First-principles data

Crystal & System & Theory & Remark & Migration barrier at a hydrostatic volume change of -1.5% [eV] & Migration barrier at a hydrostatic volume change of +1.5% [eV] & Migration barrier at -2% biaxial strain in the (001) plane [eV] & Migration barrier at +2% biaxial strain in the (001) plane [eV] & Migration barrier at -1% strain under uniaxial stress along [100] in the most favourable orientation [eV] & Migration barrier at +1% strain under uniaxial stress along [100] in the most favourable orientation [eV] \\
\hline
anatase (TiO2) & Be interstitial migration, path: the lowest for long-range travel, charge +2 & r²SCAN & not checked against measurements & 1.232 & 1.247 & 1.498 & 0.914 & 1.273 & 1.148 \\